Computed values

We ran ωB97M-V/SMD//B3LYP-D4 with 12 explicit outer waters on the reaction [Hf(OH)$_{2}$(H$_{2}$O)$_{6}$]²⁺ + H$_{3}$PO$_{4}$ ⇌ [Hf(HPO$_{4}$)(H$_{2}$O)$_{6}$]²⁺ + 2 H$_{2}$O in aqueous solution (ligand, in any protonation state: phosphate) (remark: not checked against measurements, and ωB97M-V/SMD's mean absolute error on binding constants is 1.8 log units) and found that its log_10 K (25 °C) is 7.4 and its standard free energy of reaction (ΔG°_r, 25 °C) is -42.3 kJ/mol. We ran r2SCAN-D4/SMD//B3LYP-D4 with no outer waters on the aqueous-phase ligand substitution step [TiO(H$_{2}$O)$_{5}$]²⁺ + C$_{2}$H$_{5}$NO$_{2}$ ⇄ [TiO(C$_{2}$H$_{5}$NO$_{2}$)(H$_{2}$O)$_{4}$]²⁺ + H$_{2}$O (ligand, in any protonation state: glycinate) (remark: not checked against measurements, and ωB97M-V/SMD's mean absolute error on binding constants is 8.1 log units) and found that its log_10 K (25 °C) is 4.9. We ran r2SCAN-D4/SMD//B3LYP-D4 with no outer waters on the aqueous equilibrium [WO2(OH)2(H2O)2] + C4H6O6 ⇌ [WO(C4H4O6)(OH)2(H2O)] + 2 H2O (ligand, in any protonation state: L-tartrate) (remark: not checked against measurements, and ωB97M-V/SMD's mean absolute error on binding constants is 8.1 log units) and found that its log_10 K (25 °C) is 5.0. We ran ωB97M-V/SMD//B3LYP-D4 with no outer waters on the reaction [TiO(OH)$_{4}$]²⁻ + HF ⇌ [TiOF(OH)$_{3}$]²⁻ + H$_{2}$O in aqueous solution (remark: not checked against measurements, and ωB97M-V/SMD's mean absolute error on binding constants is 8.1 log units) and found that its log_10 K (25 °C) is 13.1 and its standard free energy of reaction (ΔG°_r, 25 °C) is -74.8 kJ/mol. We ran ωB97M-V/SMD//B3LYP-D4 with 12 explicit outer waters on the aqueous equilibrium [Hf(OH)6]²⁻ + C6H6O2 ⇌ [Hf(C6H4O2)(OH)4]²⁻ + 2 H2O (ligand, in any protonation state: catecholate) (remark: not checked against measurements, and ωB97M-V/SMD's mean absolute error on binding constants is 1.8 log units; a structure keeps a stray imaginary mode) and found that its log_10 K (25 °C) is 9.1 and its standard free energy of reaction (ΔG°_r, 25 °C) is -52.1 kJ/mol. We ran ωB97M-V/SMD//B3LYP-D4 with 12 explicit outer waters on the equilibrium in water between reactants [SbF$_{4}$(OH)$_{2}$]⁻ + HF and products [SbF$_{5}$(OH)]⁻ + H$_{2}$O (remark: not checked against measurements, and ωB97M-V/SMD's mean absolute error on binding constants is 1.8 log units) and found that its log_10 K (25 °C) is -0.8 and its standard free energy of reaction (ΔG°_r, 25 °C) is 4.5 kJ/mol. We ran r2SCAN-D4/SMD//B3LYP-D4 with 12 explicit outer waters on complex formation in water (C$_{6}$H$_{6}$O$_{2}$ + [WO$_{4}$]²⁻ → [WO$_{3}$(C$_{6}$H$_{4}$O$_{2}$)(H$_{2}$O)]²⁻) (ligand, in any protonation state: catecholate) (remark: not checked against measurements, and ωB97M-V/SMD's mean absolute error on binding constants is 1.8 log units) and found that its log_10 K (25 °C) is 4.8. We ran LC-ωPBE-D3(BJ)/SMD//B3LYP-D4 with no outer waters on the complexation of aqueous Ti(OH)$_{4}$(H$_{2}$O)$_{2}$ by C$_{3}$H$_{6}$O$_{3}$ to form Ti(C$_{3}$H$_{4}$O$_{3}$)(OH)$_{2}$(H$_{2}$O)$_{2}$ plus 2 H$_{2}$O (ligand, in any protonation state: L-lactate) (remark: not checked against measurements, and ωB97M-V/SMD's mean absolute error on binding constants is 8.1 log units) and found that its log_10 K (25 °C) is 9.8. We ran r2SCAN-D4/SMD//B3LYP-D4 with 12 explicit outer waters on the reaction of [Sb(OH)$_{3}$] with C$_{5}$H$_{8}$O$_{2}$ in water to give [Sb(C$_{5}$H$_{7}$O$_{2}$)(OH)$_{2}$] and H$_{2}$O (ligand, in any protonation state: acetylacetonate) (remark: not checked against measurements, and ωB97M-V/SMD's mean absolute error on binding constants is 1.8 log units) and found that its log_10 K (25 °C) is -0.2. We ran ωB97M-V/SMD//B3LYP-D4 with no outer waters on the aqueous equilibrium [VO2(H2O)4]⁺ + C4H6O6 ⇌ [VO2(C4H6O6)(H2O)3]⁺ + H2O (ligand, in any protonation state: L-tartrate) (remark: not checked against measurements, and ωB97M-V/SMD's mean absolute error on binding constants is 8.1 log units) and found that its log_10 K (25 °C) is -4.0 and its standard free energy of reaction (ΔG°_r, 25 °C) is 22.8 kJ/mol. When the reaction [SiO$_{2}$(OH)$_{2}$]²⁻ + C$_{2}$H$_{4}$O$_{3}$ ⇌ [SiO(C$_{2}$H$_{2}$O$_{3}$)(OH)$_{2}$]²⁻ + H$_{2}$O in aqueous solution (ligand, in any protonation state: glycolate) is calculated with PBE0-D3(BJ)/SMD//B3LYP-D4 with no outer waters (remark: not checked against measurements, and ωB97M-V/SMD's mean absolute error on binding constants is 8.1 log units), the log_10 K (25 °C) is 15.6. We ran ωB97M-V/SMD//B3LYP-D4 with 12 explicit outer waters plus a DLPNO-CCSD(T) correction found without them on the aqueous equilibrium [PtCl3(OH)3]²⁻ + Cl⁻ + H⁺ ⇌ [PtCl4(OH)2]²⁻ + H2O (remark: not checked against measurements, and ωB97M-V/SMD's mean absolute error on binding constants is 1.8 log units) and found that its log_10 K (25 °C) is 8.2. When the aqueous equilibrium [AsO2(OH)2]⁻ + C2H2O4 ⇌ [As(C2O4)(OH)4]⁻ (ligand, in any protonation state: oxalate) is calculated with DLPNO-CCSD(T)/CBS//B3LYP-D4 plus ωB97M-V/SMD solvation with no outer waters (remark: not checked against measurements, and ωB97M-V/SMD's mean absolute error on binding constants is 8.1 log units), the log_10 K (25 °C) is -0.3. We ran r2SCAN-D4/SMD//B3LYP-D4 with no outer waters and a literature proton hydration energy on the aqueous ligand substitution [ZrCl$_{3}$(OH)(H$_{2}$O)$_{2}$] + H⁺ + Cl⁻ → [ZrCl$_{4}$(H$_{2}$O)$_{2}$] + H$_{2}$O (remark: not checked against measurements, and ωB97M-V/SMD's mean absolute error on binding constants is 8.1 log units) and found that its log_10 K (25 °C) is 3.6. When the aqueous-phase association [ReO$_{2}$(O$_{2}$)(OH)(H$_{2}$O)] + H$_{2}$O$_{2}$ ⇌ [ReO$_{3}$(HO$_{2}$)(H$_{2}$O$_{2}$)(H$_{2}$O)] (ligand, in any protonation state: peroxide) is calculated with PBE0-D3(BJ)/SMD//B3LYP-D4 with 12 explicit outer waters (remark: not checked against measurements, and ωB97M-V/SMD's mean absolute error on binding constants is 1.8 log units; a species may have a lower form; a species often fell apart among outer waters), the log_10 K (25 °C) is 1.6. When the complexation of aqueous Hf(C$_{2}$H$_{5}$NO$_{2}$)(OH)$_{4}$(H$_{2}$O) by C$_{2}$H$_{5}$NO$_{2}$ to form Hf(C$_{2}$H$_{4}$NO$_{2}$)$_{2}$(OH)$_{2}$(H$_{2}$O) plus 2 H$_{2}$O (ligand, in any protonation state: glycinate) is calculated with PBE0-D3(BJ)/SMD//B3LYP-D4 with no outer waters (remark: not checked against measurements, and ωB97M-V/SMD's mean absolute error on binding constants is 8.1 log units), the log_10 K (25 °C) is 6.0. We ran r2SCAN-D4/SMD//B3LYP-D4 with 12 explicit outer waters on the aqueous ligand substitution [Mo(OH)$_{4}$(H$_{2}$O)$_{2}$] + H⁺ + Cl⁻ → [MoCl(OH)$_{3}$(H$_{2}$O)$_{2}$] + H$_{2}$O (remark: not checked against measurements, and ωB97M-V/SMD's mean absolute error on binding constants is 1.8 log units) and found that its log_10 K (25 °C) is 1.7. We ran ωB97M-V/C-PCM//B3LYP-D4 with no outer waters on the complexation of aqueous Hf(OH)$_{4}$(H$_{2}$O)$_{2}$ by C$_{3}$H$_{7}$NO$_{2}$ to form Hf(C$_{3}$H$_{6}$NO$_{2}$)(OH)$_{3}$(H$_{2}$O) plus 2 H$_{2}$O (ligand, in any protonation state: L-alaninate) (remark: not checked against measurements, and ωB97M-V/SMD's mean absolute error on binding constants is 8.1 log units) and found that its log_10 K (25 °C) is 9.9. When the reaction of [Zr(OH)$_{4}$(H$_{2}$O)$_{2}$] with NH$_{3}$ in water to give [Zr(NH$_{3}$)(OH)$_{4}$(H$_{2}$O)] and H$_{2}$O is calculated with LC-ωPBE-D3(BJ)/SMD//B3LYP-D4 with no outer waters (remark: not checked against measurements, and ωB97M-V/SMD's mean absolute error on binding constants is 8.1 log units), the log_10 K (25 °C) is 3.2. We ran ωB97M-V/SMD//B3LYP-D4 with 12 explicit outer waters plus a DLPNO-CCSD(T) correction found without them on the aqueous equilibrium [Si(OH)4] + H4SiO4 ⇌ [Si(H3SiO4)(OH)3] + H2O (ligand, in any protonation state: silicate) (remark: not checked against measurements, and ωB97M-V/SMD's mean absolute error on binding constants is 1.8 log units; a structure keeps a stray imaginary mode) and found that its log_10 K (25 °C) is 1.4. We ran r2SCAN-D4/SMD//B3LYP-D4 with no outer waters on the aqueous equilibrium [NbO(OH)4(H2O)]⁻ + C2H5NO2 ⇌ [NbO(C2H4NO2)(OH)3]⁻ + 2 H2O (ligand, in any protonation state: glycinate) (remark: not checked against measurements, and ωB97M-V/SMD's mean absolute error on binding constants is 8.1 log units) and found that its log_10 K (25 °C) is 4.7. When the equilibrium in water between reactants [Sb(OH)$_{4}$]⁻ + C$_{3}$H$_{4}$O$_{4}$ and products [Sb(C$_{3}$H$_{2}$O$_{4}$)(OH)$_{2}$(H$_{2}$O)]⁻ + H$_{2}$O (ligand, in any protonation state: malonate) is calculated with DLPNO-CCSD(T)/CBS//B3LYP-D4 plus ωB97M-V/SMD solvation with no outer waters (remark: not checked against measurements, and ωB97M-V/SMD's mean absolute error on binding constants is 8.1 log units), the log_10 K (25 °C) is 10.3. When the reaction of [TiO(C$_{3}$H$_{2}$O$_{4}$)(H$_{2}$O)$_{3}$] with C$_{3}$H$_{4}$O$_{4}$ in water to give [Ti(C$_{3}$H$_{3}$O$_{4}$)$_{2}$(OH)$_{2}$(H$_{2}$O)] and H$_{2}$O (ligand, in any protonation state: malonate) is calculated with ωB97M-V/SMD//B3LYP-D4 with 12 explicit outer waters (remark: not checked against measurements, and ωB97M-V/SMD's mean absolute error on binding constants is 1.8 log units), the log_10 K (25 °C) is 0.3 and the standard free energy of reaction (ΔG°_r, 25 °C) is -1.8 kJ/mol. When the reaction of [MoO$_{2}$(O$_{2}$)(H$_{2}$O)$_{2}$] with H$_{2}$O$_{2}$ in water to give [MoO(O$_{2}$)$_{2}$(H$_{2}$O)$_{2}$] and H$_{2}$O (ligand, in any protonation state: peroxide) is calculated with ωB97M-V/SMD//B3LYP-D4 with 12 explicit outer waters (remark: not checked against measurements, and ωB97M-V/SMD's mean absolute error on binding constants is 1.8 log units), the log_10 K (25 °C) is 5.6 and the standard free energy of reaction (ΔG°_r, 25 °C) is -32.2 kJ/mol. When the aqueous equilibrium [NbO(OH)4(H2O)]⁻ + Cl⁻ + H⁺ ⇌ [NbOCl(OH)3(H2O)]⁻ + H2O is calculated with ωB97M-V/C-PCM//B3LYP-D4 with no outer waters and a literature proton hydration energy (remark: not checked against measurements, and ωB97M-V/SMD's mean absolute error on binding constants is 8.1 log units), the log_10 K (25 °C) is 8.7. When the reaction of [MoOF$_{3}$(OH)(H$_{2}$O)] with HF in water to give [MoOF$_{4}$(H$_{2}$O)] and H$_{2}$O is calculated with LC-ωPBE-D3(BJ)/SMD//B3LYP-D4 with no outer waters (remark: not checked against measurements, and ωB97M-V/SMD's mean absolute error on binding constants is 8.1 log units), the log_10 K (25 °C) is 1.7. We ran ωB97M-V/SMD//B3LYP-D4 with 12 explicit outer waters on the aqueous equilibrium [B(OH)4]⁻ + C4H6O6 ⇌ [B(C4H4O6)(OH)2]⁻ + 2 H2O (ligand, in any protonation state: L-tartrate) (remark: not checked against measurements, and ωB97M-V/SMD's mean absolute error on binding constants is 1.8 log units) and found that its log_10 K (25 °C) is 7.7 and its standard free energy of reaction (ΔG°_r, 25 °C) is -43.9 kJ/mol. When the aqueous ligand substitution [TiCl(OH)$_{3}$(H$_{2}$O)$_{2}$] + H⁺ + Cl⁻ → [TiOCl$_{2}$(H$_{2}$O)$_{3}$] + H$_{2}$O is calculated with DLPNO-CCSD(T)/CBS//B3LYP-D4 plus ωB97M-V/SMD solvation with no outer waters and a literature proton hydration energy (remark: not checked against measurements, and ωB97M-V/SMD's mean absolute error on binding constants is 8.1 log units; a structure keeps a stray imaginary mode), the log_10 K (25 °C) is 15.7. When the reaction of [MoF$_{2}$(OH)$_{2}$(H$_{2}$O)$_{2}$] with HF in water to give [MoF$_{3}$(OH)(H$_{2}$O)$_{2}$] and H$_{2}$O is calculated with ωB97M-V/C-PCM//B3LYP-D4 with no outer waters (remark: not checked against measurements, and ωB97M-V/SMD's mean absolute error on binding constants is 8.1 log units), the log_10 K (25 °C) is 6.5. When the reaction of [Ti(OH)$_{4}$(H$_{2}$O)$_{2}$] with C$_{2}$F$_{3}$O$_{2}$⁻ and H⁺ in water to give [TiO(C$_{2}$F$_{3}$O$_{2}$)(OH)(H$_{2}$O)$_{3}$] and H$_{2}$O (ligand, in any protonation state: trifluoroacetate) is calculated with ωB97M-V/SMD//B3LYP-D4 with 12 explicit outer waters plus a DLPNO-CCSD(T) correction found without them (remark: not checked against measurements, and ωB97M-V/SMD's mean absolute error on binding constants is 1.8 log units), the log_10 K (25 °C) is 15.3. We ran ωB97M-V/SMD//B3LYP-D4 with 12 explicit outer waters on the aqueous equilibrium [Ge(C6H4O2)(OH)2(H2O)] + C6H6O2 ⇌ [Ge(C6H4O2)2(H2O)2] + H2O (ligand, in any protonation state: catecholate) (remark: not checked against measurements, and ωB97M-V/SMD's mean absolute error on binding constants is 1.8 log units) and found that its log_10 K (25 °C) is 6.2 and its standard free energy of reaction (ΔG°_r, 25 °C) is -35.3 kJ/mol. When the reaction [MoOF$_{5}$(OH)]²⁻ + HF ⇌ [MoOF$_{6}$]²⁻ + H$_{2}$O in aqueous solution is calculated with ωB97M-V/C-PCM//B3LYP-D4 with no outer waters (remark: not checked against measurements, and ωB97M-V/SMD's mean absolute error on binding constants is 8.1 log units), the log_10 K (25 °C) is 6.8.